Calculated properties

Calculations on tetragonal Y2Ru in I4/mcm with r2SCAN yield a real part of the dielectric constant at a wavelength of 633 nm of 3.6 and an ε″(633 nm) of 17.
Calculations on tetragonal Ti8FeNi3 in P4/mmm with r2SCAN yield a real part of the dielectric constant at a wavelength of 633 nm of 0.50 and an ε″(633 nm) of 26.
Calculations on orthorhombic Hf3Ga4 in Cmcm with r2SCAN yield a real part of the dielectric constant at a wavelength of 633 nm of 6.5 and an ε″(633 nm) of 21.
Calculations on monoclinic La2PdSi in P2_1/m with r2SCAN yield a real part of the dielectric constant at a wavelength of 633 nm of 1.5 and an ε″(633 nm) of 18.
Calculations on rhombohedral Y4Ir2Au in R-3m with r2SCAN yield a real part of the dielectric constant at a wavelength of 633 nm of -0.28 and an ε″(633 nm) of 17.
Calculations on tetragonal La2RhZn3Ga4 in P-4m2 with r2SCAN yield a real part of the dielectric constant at a wavelength of 633 nm of -7.7 and an ε″(633 nm) of 21.
With r2SCAN+rVV10, we obtain for cubic ordered InSb0.25As0.75 in P-43m a real part of the dielectric constant at a wavelength of 633 nm of 15 and an ε″(633 nm) of 11.
With r2SCAN, we obtain for hexagonal ThNiAl in P-62m a real part of the dielectric constant at a wavelength of 633 nm of -5.0 and an ε″(633 nm) of 26.
Calculations on trigonal Pa2NpO6 in P-3m1 with r2SCAN+U yield a real part of the dielectric constant at a wavelength of 633 nm of 3.6 and an ε″(633 nm) of 1.8.
Calculations on Ca2YIn9 in P4/mmm with r2SCAN yield a real part of the dielectric constant at a wavelength of 633 nm of -27 and an ε″(633 nm) of 19.
Calculations on tetragonal Zn2GaTe4 in I-42m with r2SCAN+rVV10 yield a real part of the dielectric constant at a wavelength of 633 nm of 5.3 and an ε″(633 nm) of 1.0.
With r2SCAN, we obtain for hexagonal BaMg2Pt3 in P6/mmm a real part of the dielectric constant at a wavelength of 633 nm of -7.9 and an ε″(633 nm) of 13.
With r2SCAN, we obtain for cubic Sc4CoGa12 in Im-3m a real part of the dielectric constant at a wavelength of 633 nm of -0.42 and an ε″(633 nm) of 25.
Calculations on orthorhombic SrAu in Cmcm with r2SCAN yield a real part of the dielectric constant at a wavelength of 633 nm of -4.8 and an ε″(633 nm) of 6.1.
With r2SCAN, we obtain for orthorhombic Hf6RuZn5 in Cmmm a real part of the dielectric constant at a wavelength of 633 nm of 3.2 and an ε″(633 nm) of 26.
Calculations on orthorhombic Ir3ZnB2 in Pmma with r2SCAN yield a real part of the dielectric constant at a wavelength of 633 nm of 5.1 and an ε″(633 nm) of 13.
With r2SCAN, we obtain for tetragonal FeNiRh2 in I4/mmm a real part of the dielectric constant at a wavelength of 633 nm of -20 and an ε″(633 nm) of 38.
Calculations on cubic AgRh4Te8 in F-43m with r2SCAN+rVV10 yield a real part of the dielectric constant at a wavelength of 633 nm of 6.3 and an ε″(633 nm) of 15.
With r2SCAN, we obtain for trigonal RhPd in P3m1 a real part of the dielectric constant at a wavelength of 633 nm of -25 and an ε″(633 nm) of 26.
Calculations on orthorhombic ZrAu2Zn2 in Cmcm with r2SCAN yield a real part of the dielectric constant at a wavelength of 633 nm of 0.74 and an ε″(633 nm) of 20.
Calculations on monoclinic Sr2ZnSn2 in C2/m with r2SCAN yield a real part of the dielectric constant at a wavelength of 633 nm of 11 and an ε″(633 nm) of 23.
With r2SCAN, we obtain for Hf2TaRh in P4/mmm a real part of the dielectric constant at a wavelength of 633 nm of -6.2 and an ε″(633 nm) of 17.
Calculations on cubic ScNiPtIn in F-43m with r2SCAN yield a real part of the dielectric constant at a wavelength of 633 nm of -3.5 and an ε″(633 nm) of 11.
With r2SCAN, we obtain for Sc4Ni2Pd in R-3m a real part of the dielectric constant at a wavelength of 633 nm of -1.7 and an ε″(633 nm) of 12.